Computed values

| Formula | Case | Method | Remark | E(triplet) − E(singlet) [eV] |
|---|---|---|---|---|
| vacuum-separated HfO2 (-111) slab containing 5 cation layers and constructed from the monoclinic structure (space group P21/c) | surface peroxide formed by adding 1 O to each face of the 44 Å² cell | r²SCAN+rVV10 | not checked against measurements; rough | 3.7 |